{"formula": "tetragonal Al4CuLa2Pd3", "sg": "P-4m2", "xc": "PBEsol", "density of states within about 0.4 eV of the Fermi energy [states/eV per atom]": 0.719}
{"formula": "D022 NbPd3", "sg": "I4/mmm", "case": "Si substituting for Pd (site 2 of 2), 1 in 27", "xc": "PET-OMat-S (machine-learned potential)", "substitution energy E_sub [eV]": 0.37}